Computed values

Task: estimate the r2SCAN result for ZnSr2TeS5 (space group Cmc21).
Answer: V/N 23.9 A^3/atom

Task: estimate the r2SCAN result for SrMgRhSn2 (space group P4/nmm).
Answer: CIE L* 77, CIELAB red-green coordinate a* -7, CIELAB yellow-blue coordinate b* 6 and C* 9

Q: What does r2SCAN+U give for SrCuMgP2O8 (space group P-1)?
A: The 3d orbital population per Cu atom (occupied states) is 9.2, the DOS-weighted average of E − E_VBM over occupied Cu 3d states is -3.09 eV, the 3p orbital population per P atom (occupied states) is 1.0, the DOS-weighted average of E − E_VBM over occupied P 3p states is -5.15 eV, the 2p orbital population per O atom (occupied states) is 5.1 and the DOS-weighted average of E − E_VBM over occupied O 2p states is -2.90 eV.

Task: estimate the HSE06 result for Na2PbCeSe4 (space group P2/m).
Answer: computed energy band gap 1.04 eV